Calculated properties

C in hcp Ru at the symmetric tilt grain boundary with boundary plane (10-11) and rotation axis [1-210], one solute per 0.66 nm² of boundary area by GGA-PBEsol (remark: the same calculation in r2SCAN missed its lab check) → segregation energy from an interstitial site in bulk Ru (negative if bound) (most stable site) -0.45 eV